[PBEsol] BaSnF6 (barium hexafluorostannate) (#225), (001) biaxial strain, ε = +1.6%: minimum optical phonon frequency ω_min at the Γ point (imaginary modes negative) = 37.08 cm⁻¹, average high-frequency dielectric constant = 1.870, long-wavelength index of refraction (isotropic average) = 1.367, optical anisotropy Δn (ne − no) = 0.004